formula & symmetry & method & effective mass of conduction electrons within the a–b plane [m0] & m_e* along c [m0] \\
\hline
NaInTe₂ & I4/mcm & r²SCAN+rVV10 & 0.27 & 0.23 \\